We ran ωB97X-D3(BJ) on the gas-phase oxidative addition Ir(EtCp)(CO) + H2O → IrH(EtCp)(OH)(CO) and found that its Hirshfeld charge of the iridium atom in the product is 0.19 e.